Simulation summary

Formula  Method  Remark  Result
amorphous Si67Al23Zr10 oxynitride with 25% N  r2SCAN with HSE06's shift  a learned potential made the glass  calculated Tauc gap 3.931 eV; refractive index at 633 nm 1.736
amorphous Ge0.29As0.34Te0.37  r2SCAN with HSE06's shift  a learned potential made the glass; this method failed a lab check: Tauc gap, between like materials  calculated Tauc gap 0.571 eV
amorphous Ti48La32Nb20 oxide  r2SCAN with HSE06's shift  a learned potential made the glass  calculated Tauc gap 4.288 eV; refractive index at 633 nm 2.197
amorphous Si0.4As0.24Se0.36  r2SCAN with HSE06's shift  a learned potential made the glass; this method failed a lab check: Tauc gap, between like materials  calculated Tauc gap 1.738 eV
amorphous Si0.53B0.36Zr0.11O1.82  r2SCAN with HSE06's shift  a learned potential made the glass  calculated Tauc gap 6.033 eV; refractive index at 633 nm 1.552
amorphous AlHfOxNy (Al:Hf = 77:23, O:N = 94:6)  r2SCAN with HSE06's shift  a learned potential made the glass  calculated Tauc gap 5.306 eV; refractive index at 633 nm 1.823
amorphous Hf0.59La0.3Ba0.11O1.74  r2SCAN with HSE06's shift  a learned potential made the glass  calculated Tauc gap 5.393 eV; refractive index at 633 nm 2.059
amorphous Ge0.32Te0.24Se0.25S0.19  r2SCAN with HSE06's shift  a learned potential made the glass; this method failed a lab check: Tauc gap, between like materials  calculated Tauc gap 1.048 eV
amorphous Hf0.79Ti0.12Zr0.09O2  r2SCAN with HSE06's shift  a learned potential made the glass  calculated Tauc gap 4.363 eV; refractive index at 633 nm 2.162
amorphous Si0.86Ge0.14O2  r2SCAN with HSE06's shift  a learned potential made the glass  calculated Tauc gap 6.314 eV; refractive index at 633 nm 1.490
amorphous SiCaOxNy (Si:Ca = 94:6, O:N = 20:80)  r2SCAN with HSE06's shift  a learned potential made the glass  calculated Tauc gap 4.657 eV; refractive index at 633 nm 1.949
amorphous Al0.63Ca0.37O1.315  r2SCAN with HSE06's shift  a learned potential made the glass  calculated Tauc gap 5.407 eV; refractive index at 633 nm 1.698